PBEsol gives hexagonal tantalum nitride (TaN) in P$\bar{6}$m2 (WC prototype, [0001] compression, all other stresses zero) a true compressive stress (at 12% compressive strain) of 130.6 GPa, a true compressive stress (at 14% compressive strain) of 160.0 GPa, a true compressive stress (at 16% compressive strain) of 192.2 GPa, a true compressive stress (at 18% compressive strain) of 226.8 GPa and a true compressive stress (at 20% compressive strain) of 265.2 GPa.
r2SCAN predicts that a Zn atom (with a share of the trapped electrons; neighbours O at 2.07, 2.17 and 2.21 Å; H at 1.74 Å; nearest metal Zn at 2.43 Å; 1.69 Å from the defect) at an O vacancy holding one H (charge -1; as H on metal; the missing O was bonded to 4 Zn; nearest metals Zn at 1.7 Å, Zn at 2.1 Å, Zn at 2.2 Å, Zn at 2.7 Å and Ga at 3.1 Å) in a-Ga-Zn-O (cation ratio Ga:Zn = 1:5) (remark: not checked against measurements; a learned potential made the glass; it may ionize in a larger cell; metals trap two of the electrons, and in HSE06 such forms are almost never as stable as charge +1; without the cell's charged background, about 0.2 eV higher per unit of positive charge; with the core hole its sign may differ) has an initial-state Zn 1s binding-energy shift (relative to its element's mean in the defect-free film) of 0.75 eV and an initial-state Zn 1s binding-energy shift (relative to the same atom without the defect) of 0.16 eV.
HSE06 ΔSCF on r²SCAN geometries predicts that a Zn atom (with a share of the trapped electrons; neighbours O at 1.98 and 2.07 Å; nearest metal Zn at 2.41 Å; 2.55 Å from the defect) at an O vacancy holding one H (charge -1; as H on metal; the missing O was bonded to 2 In and 2 Zn; nearest metals In at 2.2 Å, In at 2.2 Å, Zn at 2.5 Å, Zn at 2.9 Å and Zn at 3.0 Å) in amorphous In-Ga-Zn-O (In:Ga:Zn = 2:1:2) (remark: not checked against measurements; a learned potential made the glass; it may ionize in a larger cell; metals trap two of the electrons, and in HSE06 such forms are almost never as stable as charge +1; includes a lasting rearrangement of the glass; without the cell's charged background, about 0.2 eV higher per unit of positive charge) has a core-level Zn 2p binding-energy shift (relative to its element's mean in the defect-free film) of 0.14 eV.
ωB97M-V/SMD//B3LYP-D4 gives SiGe cluster model Ge(GeH$_3$)$_2$(SiH$_3$)-H undergoing Ge-H oxidation by H$_2$O$_2$ in water (microsolvated by 3 additional waters, 1 mol/L etchant, concerted oxidation) (remark: this method missed its lab check) a Gibbs energy of the reactant complex relative to the separated reactants (25 °C) of 26.3 kJ/mol and a Gibbs energy of the product complex relative to the separated reactants (25 °C) of -329.2 kJ/mol.